Simulation summary

Q: What does G0W0@ωB97X-D3(BJ)//ωB97X-D3(BJ) give for gaseous Ru(CO)(tBu-dad) (name: carbonyl(1,4-di-tert-butyl-1,4-diazabutadiene)ruthenium) (remark: not checked against measurements; a ground state's spin is unsure)?
A: The binding energy of occupied level 7, counted from the highest, with levels of like energy grouped is 11.5 eV, the binding energy of occupied level 8, counted from the highest, with levels of like energy grouped is 12.0 eV, the binding energy of occupied level 9, counted from the highest, with levels of like energy grouped is 12.2 eV, the binding energy of occupied level 10, counted from the highest, with levels of like energy grouped is 12.4 eV, the binding energy of occupied level 11, counted from the highest, with levels of like energy grouped is 12.5 eV and the binding energy of occupied level 12, counted from the highest, with levels of like energy grouped is 13.2 eV.

Task: estimate the HISS result for N on Si's site with added H near the interface of SiO2 on Si0.75Ge0.25(001) strained to Si (2.4 Å deep in Si0.75Ge0.25, measured from interface 1) (remark: one site in one model; includes a wider rearrangement of the stack; not checked against measurements).
Answer: ΔE(passivation) with H2 molecules as the source or sink of atoms, for εF at midgap in Si0.75Ge0.25 (negative values exothermic) -0.15 eV

Q: What does r2SCAN give for an In atom (bonded to 6 O; 2.18 Å from the defect) at an O vacancy with one H 3.7 Å away (charge +1; as H on metal; the missing O was bonded to 3 In and 2 Zn; the metals nearest to the vacant site are Zn at 2.2 Å, In at 2.2 Å, In at 2.3 Å, In at 2.5 Å and Zn at 2.5 Å) in non-crystalline In–Ga–Zn oxide with [In]:[Ga]:[Zn] = 2:1:3 (remark: not checked against measurements; a learned potential made the glass; without the cell's charged background, about 0.2 eV higher per unit of positive charge; with the core hole its sign may differ)?
A: The initial-state In 1s core-level binding energy shift relative to the In average in the defect-free film is -0.47 eV and the initial-state In 1s core-level binding energy shift relative to the same atom in the defect-free structure is -0.28 eV.

Task: estimate the transition-state theory with Eckart tunneling on PW6B95-D3(BJ)//ωB97X-D3(BJ) result for the gas-phase abstraction Rh(EtCp)(cod) + CH3 → Rh(cyclo[C(CHCH3)CHCHCHCH])(cod) + CH4 (cod: 1,5-cyclooctadiene) (remark: not checked against measurements).
Answer: log10 rate constant (cm3 molecule-1 s-1, 100 °C, high-P limit) -16.9, log10 rate constant (cm3 molecule-1 s-1, 200 °C, high-P limit) -16.3, log10 rate constant (cm3 molecule-1 s-1, 300 °C, high-P limit) -15.8 and log10 rate constant (cm3 molecule-1 s-1, 400 °C, high-P limit) -15.4

Q: What does HSE06 (partly with r²SCAN force constants) + T-matrix and Boltzmann transport give for N on O's site in wurtzite ZnO in P63mc (neutral, 1 unpaired electron, 1e20 defects/cm³) (remark: the same calculation in r2SCAN missed its lab check; leaves out scattering by the defect's spin or reorientation; the change in the bonds probably reaches beyond the atoms calculated)?
A: The average inverse phonon lifetime due to defects at 1.5 THz is 12 ns⁻¹, the average inverse phonon lifetime due to defects at 2 THz is 27 ns⁻¹, the average inverse phonon lifetime due to defects at 3 THz is 28 ns⁻¹ and the average inverse phonon lifetime due to defects at 4 THz is 16 ns⁻¹.

Task: estimate the ωB97X-D3(BJ) result for the gas-phase protolysis MnCp2 + PH3 → Mn(PH2)Cp + CpH (remark: a ground state's spin is unsure).
Answer: ΔSr(T = 298 K, P = 1 bar) 35.8 J/(mol K) and ZPE correction to ΔH_rxn 7.5 kJ/mol

Q: What does r2SCAN give for Mo5Si3 (pentamolybdenum trisilicide) in #140 (W5Si3 prototype, [110] tensile loading, all other stresses zero) (remark: past the first instability in r2SCAN)?
A: The lowest zone-centre optical phonon frequency at 12.5% tensile strain, negative if imaginary is -1.28 THz and the lowest zone-centre optical phonon frequency at 15% tensile strain, negative if imaginary is -2.71 THz.

Task: estimate the RPBE on rescaled r²SCAN geometries result for interstitial P in TiSi2 (titanium disilicide) in #63 (host Si forced off its site and replaced there by P, exposed to 1 bar P2 gas, compound formation suppressed) (remark: not checked against measurements; the lowest interstitial has a host atom off its site, which may take a high barrier to reach; in the undisturbed crystal it would dissolve less, bind to vacancies more strongly and perhaps move faster).
Answer: base-10 logarithm of the solid solubility of phosphorus at 100 °C in atoms per matrix atom -52.9, base-10 logarithm of the solid solubility of phosphorus at 400 °C in atoms per matrix atom -31.3 and base-10 logarithm of the solid solubility of phosphorus at 800 °C in atoms per matrix atom -21.2

Q: What does HSE06 give for a pair made of an O monovacancy and Hf substituting for Ga in beta-gallia (CN(Ga site) = 6 O at 2.00 Å on average, CN(O site) = 3 Ga at 1.87 Å on average, total moment 1 μ_B in the +2 charge state and 0 μ_B in the +1 charge state, using the metastable structure of the +2 charge state) (remark: one charge is never the lowest (negative U); the pair isn't bound at some charges; the host also self-traps holes; such barriers missed their lab check, and real ones can be far lower)?
A: The height of the crossing point above the initial-state minimum in the configuration coordinate diagram, hole capture at q = +1 is 0.01 eV and the non-radiative hole-capture barrier by Marcus theory, starting from charge state +1 is 0.00 eV.

Q: What does HSE06 on r²SCAN geometries give for an O atom (bonded to 2 In and 2 Zn; 3.14 Å from the defect) at an O vacancy (charge +2; the missing O was bonded to 2 In and 2 Zn; nearest metals Zn at 2.2 Å, Zn at 2.2 Å, Ga at 2.7 Å, In at 2.8 Å and In at 2.9 Å) in non-crystalline In–Ga–Zn oxide with [In]:[Ga]:[Zn] = 1:1:4 (remark: such values missed their lab check; a learned potential made the glass; the sign means little, as η is near 1)?
A: The ¹⁷O QCC (C_Q) is 3.57 MHz.

Task: estimate the optB86b-vdW on r²SCAN geometries result for Rh on N's site in Nb2N in P-31m (the lowest of the inequivalent sites) (remark: not checked against measurements).
Answer: dissolution energy of Rh with bulk Rh and N2 as reference states 6.63 eV

Q: What does HSE06 on r²SCAN geometries give for a Ga atom (bonded to 4 O; 2.53 Å from the defect) at interstitial H (charge -1; as a hydroxyl; nearest metals Ga at 2.5 Å, Zn at 2.5 Å, Ga at 2.5 Å, Ga at 2.7 Å and Ga at 2.8 Å) in a-Ga-Zn-O (cation ratio Ga:Zn = 2:1) (remark: such values missed their lab check; a learned potential made the glass; metals trap two of the electrons)?
A: The gallium-71 quadrupolar coupling C_Q is 27.1 MHz.

Task: estimate the r2SCAN result for an In atom (bonded to 5 O; to 6 O without the defect; 2.53 Å from the defect) at an O vacancy (charge +2; the missing O was bonded to 2 In and 2 Ga; nearest metals Ga at 2.2 Å, In at 2.4 Å, In at 2.5 Å, Ga at 3.0 Å and Ga at 3.3 Å) in non-crystalline In–Ga–Zn oxide with [In]:[Ga]:[Zn] = 2:3:1 (remark: not checked against measurements; a learned potential made the glass; without the cell's charged background, about 0.2 eV higher per unit of positive charge; with the core hole its sign may differ).
Answer: initial-state In 1s core-level binding energy shift relative to the In average in the defect-free film 0.32 eV and initial-state In 1s core-level binding energy shift relative to the same atom in the defect-free structure 0.21 eV

Task: estimate the HSE06 result for a pair made of Si substituting for Al and Ca substituting for Al in corundum (aluminium oxide) (charge +2, spin 1, about C1 symmetry, nucleus: O with 4 Al at 1.87 to 2.20 Å and 1 O at 2.15 Å, with the most spin).
Answer: isotropic part of the ¹⁷O hyperfine tensor -27.9 MHz, anisotropic ¹⁷O hyperfine coupling constant b (A∥ = a + 2b) -44.1 MHz, ¹⁷O CQ -9.32 MHz, asymmetry parameter of the electric-field-gradient (EFG) tensor 0.36, net unpaired spin inside the atomic Voronoi polyhedron 0.539 electrons and PAW-sphere s spin population of the atom 0.011 electrons

Task: estimate the DD-PBE0 on r²SCAN geometries result for an extra Rh atom in amorphous SrTiO3 (charge -1, Fermi level at mid-gap, mean over cells' lowest sites) (remark: not checked against measurements; a learned potential made the glass).
Answer: solution energy relative to a free rhodium atom -1.10 eV

Task: estimate the HSE06-D3(BJ)//r²SCAN+rVV10 result for the ligand transfer F* + Hhfac → hfac* + HF, which hands hfac to a top Li atom (originally bonded to 5 F) on LiF (100) surface (surface area of 1.18 nm² per cell) (remark: not checked against measurements).
Answer: pre-reaction adsorption energy, negative for a bound state -0.77 eV and reaction energy from the separated reactants to the separated products, in the surface's lowest form found 0.49 eV

Q: What does r²SCAN+rVV10 give for a Cl atom (bonded to Ge of the surface; one of 2 alike) of the adsorbed product of the step MoO2Cl* → MoO2* + Cl* (earlier: MoO2Cl2 dissociates at its bond to Cl) on adsorbate-free Ge(100) with buckled Ge-Ge dimers in a p(2×2) arrangement (adsorbed at an areal density of 0.78/nm²) (remark: the product may have lower forms)?
A: The Cl(adsorbate)-Ge(surface) bond distance is 2.18 angstrom and the vertical distance above the highest heavy atom of the adsorbate-free surface is 1.5 angstrom.

Q: What does HSE06-D3(BJ)//r²SCAN+rVV10 give for the reaction O-Sc(C5H5)2* + H2O → O-Sc(C5H5)(OH)* + CpH (co-reactant's ligand exchange; following O-H* + ScCp3 → O-Sc(C5H5)2* + CpH; the grafted Sc is bonded to one O and one OH of the surface) on OH-terminated α-cristobalite SiO2(101) with 4.9 OH nm⁻² as single silanols (in-plane supercell area of 1.63 nm²) (remark: not checked against measurements; includes a rearrangement of the surface)?
A: The adsorption energy prior to reaction (negative values indicate binding) is -1.11 eV.

Task: estimate the r2SCAN result for MgZnO2 (Pmc21) with Si on 3.12% of the Mg sites (6.6×10²⁰ cm⁻³) (ordered alloy, periodic array of neutral dopants, at the undoped r2SCAN lattice, no spin-orbit coupling) (remark: the same calculation in HSE06 missed its lab check).
Answer: calculated bandgap shift of the undoped host with the same number of added electrons and a uniform compensating background -0.030 eV, optical bandgap increase of the undoped host with as many excess electrons in a homogeneous neutralizing background 1.085 eV, optical effective mass for the same electron doping modelled by a uniform neutralising background instead of dopants 0.504 m_e and unscreened plasma energy ħω_p of the undoped host at the same electron density in jellium 1.90 eV

Q: What does TASK give for interstitial C near the interface of nitrided SiO2 on the polar faces of 4H-SiC (0.6 Å into the amorphous SiO2 from interface 2, the C face, (000-1), of 4H-SiC against nitrided SiO2, bonded to 1 N + 1 O + 1 Si at charge +2, bonded to 1 N + 1 O + 2 Si at charge -2) (remark: one site in one model; shallow levels aren't counted; includes a wider rearrangement of the stack)?
A: The stable charge state in the p-type limit (EF at the top of the 4H-SiC valence band) is 0.00 e and the q at EF = E_CBM (4H-SiC) is -1 e.

Q: What does LAK on r²SCAN geometries give for an O atom (bonded to 4 In at 2.15 to 2.35 Å) in a-In-Ga-O (cation ratio In:Ga = 3:1) (pristine, quenched model 5) (remark: such values missed their lab check; a learned potential made the glass)?
A: The ¹⁷O QCC (C_Q) is 1.90 MHz.

Task: estimate the r²SCAN on HSE06 geometries result for W on Hf's site in HfZrO4 in Pc (polar orthorhombic phase, Hf and Zr in alternate (001) planes, charge 0, spin 1, about C1 symmetry, nucleus: Zr with 7 O at 2.04 to 2.26 Å, 3.44 Å from the atom with the most spin) (remark: hardly checked against measurements for such a metal; the isotropic part is numerically unsure by about 3 MHz; the isotropic part lacks core polarization; in a test radical the isotropic part was over 25% off the all-electron value).
Answer: ⁹¹Zr isotropic hyperfine coupling constant -6.04 MHz

Q: What does r2SCAN give for an O atom (bonded to 4 Zn; 2.81 Å from the defect) at an O vacancy (charge +2; the missing O was bonded to 4 Zn; nearest metals Zn at 1.9 Å, Zn at 2.0 Å, Zn at 2.1 Å, Zn at 2.9 Å and Zn at 3.3 Å) in a-In-Zn-O (cation ratio In:Zn = 1:5) (remark: not checked against measurements; a learned potential made the glass; without the cell's charged background, about 0.2 eV higher per unit of positive charge; with the core hole its sign may differ)?
A: The initial-state O 1s core-level binding energy shift relative to the O average in the defect-free film is -0.26 eV and the initial-state O 1s core-level binding energy shift relative to the same atom in the defect-free structure is 0.13 eV.

Task: estimate the ωB97M-V//ωB97X-D3(BJ) result for the gas-phase ligand-exchange reaction Ti(CH3)3Cl + Al(CH3)3 → Ti(CH3)4 + Al(CH3)2Cl (remark: not checked against measurements).
Answer: heat of reaction ΔH at 298 K 29.8 kJ/mol, reaction Gibbs energy ΔrG at 100 °C and 1 bar 30.9 kJ/mol, reaction Gibbs energy ΔrG at 200 °C and 1 bar 31.1 kJ/mol, reaction Gibbs energy ΔrG at 300 °C and 1 bar 31.2 kJ/mol and reaction Gibbs energy ΔrG at 400 °C and 1 bar 31.3 kJ/mol

Q: What does HSE06 give for a pair made of a N monovacancy and Mn substituting for Ga in GaN (gallium mononitride) (charge +1, spin 2, about Cs symmetry, nucleus: Mn with 3 N at 1.92 to 1.93 Å, part of the defect and with the most spin)?
A: The net unpaired spin inside the atomic Voronoi polyhedron is 3.880 electrons, the PAW-sphere s spin population of the atom is 0.041 electrons, the site-projected net spin of p character (PAW sphere) is 0.042 electrons and the Nd↑ − Nd↓ in the atom's PAW sphere is 3.669 electrons.

Q: What does LAK on r²SCAN geometries give for an O atom (bonded to 1 In, 1 Ga and 2 Zn; 3.58 Å from the defect) at interstitial H (charge -1; as H on metal; nearest metals Zn at 1.6 Å, Ga at 1.7 Å, Zn at 3.0 Å, Ga at 3.2 Å and In at 3.3 Å) in amorphous InGaZnO4 (cooled at 3 K/ps) (remark: such values missed their lab check; a learned potential made the glass; usually not the lowest form at this charge; the sign means little, as η is near 1)?
A: The ¹⁷O QCC (C_Q) is 2.83 MHz.

Q: What does LDA on r²SCAN+rVV10 geometries give for an unsupported 6-cation-layer Hf0.5Zr0.5O2 (001) slab cleaved from the antipolar Pbca phase (indexed on a 10.0 × 5.2 × 5.1 Å cell, Hf and Zr in alternate planes, bare, doped with 1 Si for Hf per 53 Å² cell, dopants in the outermost cation layer) (remark: the same calculation in r2SCAN+rVV10 missed its lab check)?
A: The energy change on moving Si from the middle of the film to this site (negative if favorable) is -2.239 eV per Si.

Task: estimate the LAK ΔSCF on r²SCAN geometries result for an In atom (neighbours O at 2.04, 2.13, 2.24, 2.27 and 2.30 Å; H at 1.84 Å; nearest metal In at 3.18 Å; 1.84 Å from the defect) at interstitial H (charge -1; as H on metal; nearest metals In at 1.8 Å, In at 2.0 Å, Ga at 2.7 Å, In at 3.5 Å and In at 3.6 Å) in a-In-Ga-O (cation ratio In:Ga = 2:1) (remark: not checked against measurements; a learned potential made the glass; usually not the lowest form at this charge; includes a lasting rearrangement of the glass; without the cell's charged background, about 0.2 eV higher per unit of positive charge).
Answer: In 3d XPS binding energy shift vs. the mean over In atoms in the defect-free film -0.25 eV

Q: What does r2SCAN give for sigma-9 (221)[1-10] symmetric tilt grain boundary in bcc Mo containing Hf (one solute per 0.89 nm² of boundary area) (remark: this method missed its lab check)?
A: The E_seg,min (from a bulk Mo substitutional site, negative if bound) is -1.23 eV.

Task: estimate the transition-state theory with Eckart tunneling on r²SCAN-D4//ωB97X-D3(BJ) result for the gas-phase ligand exchange Cu(iPr-amd) + SiH(CH3)3 → CuH + Si(CH3)3(N(C(CH3)(NCH(CH3)2))(CH(CH3)2)) (iPr-amd: N,N'-diisopropylacetamidinate) (remark: not checked against measurements).
Answer: log10 rate constant (cm3 molecule-1 s-1, 100 °C, high-P limit) -14.7, log10 rate constant (cm3 molecule-1 s-1, 200 °C, high-P limit) -14.7, log10 rate constant (cm3 molecule-1 s-1, 300 °C, high-P limit) -14.9 and log10 rate constant (cm3 molecule-1 s-1, 400 °C, high-P limit) -15.0

Q: What does ωB97M-V//ωB97X-D3(BJ) give for the complex between the products AlH2F and HF of the gas-phase AlHF2 + H2 protolysis (spin-zero state) (remark: not checked against measurements)?
A: The relative enthalpy at 298 K (vs. separated reactants) is 122.8 kJ/mol.

Task: estimate the spin-polarized r²SCAN+rVV10 on geometries relaxed without spin result for a shorted FeCAP made of (001)-oriented Pca21 Hf0.5Zr0.5O2 and (100)-oriented, oxygen-terminated RuO2 electrodes (8 cation planes thick, ordered alloy, rutile RuO2 strained to fit the film, abrupt single-domain model, polarization counted from cubic fluorite, with 1/2 N added for each outermost cation at its top interface, polarized away from the top interface) (remark: not checked against measurements; an energy is sensitive to spin; the reference film became distorted at an interface; includes any change in the interface's reconstruction).
Answer: nitridation energy of the stoichiometric interface (relative to N2 at 0 K, uncorrected) 2.39 eV per N added